unbroken, regular Si-O bond in the vicinity of the a-SiO2-on-a-InGaZnO4 interface (model no. 2), 2.1 Å into the amorphous SiO2 from interface 1, total charge 0, reaction: Si-O + H2 → Si-H + H-O
functional: RPBE
remark: one path at one site in one model; may include a change elsewhere in the stack; the reactants have a lower arrangement; not checked against measurements
ΔEIS vs. neutral site + H2(g): 0.55 eV

oxygen vacancy (V_O) close to the interface between amorphous HfO2 and amorphous SiO2, 1.5 Å into the amorphous SiO2 from interface 1, total charge 0, reaction: the O vacancy + H2 → 2 H on its cations
functional: HSE06 hybrid DFT
remark: one path at one site in one model; the H2 is bound to the site; not checked against measurements
ΔEIS vs. neutral site + H2(g): 0.10 eV
ETS relative to neutral site + H2(g): 0.25 eV
relative energy of the final state (zero: separated neutral site and H2 gas molecule): -0.56 eV